{"formula": "Ho(IO3)3", "sg": "R-3", "xc": "r2SCAN", "high-frequency dielectric constant ε_∞ (r2SCAN)": 3.62}
{"formula": "CsLuO2", "sg": "I-42d", "case": "gap: HSE06, wavelength: 589, thickness: 500", "xc": "r2SCAN with independent particles and HSE06's gap", "high-frequency dielectric constant ε_∞ in the independent-particle approximation": 3.17}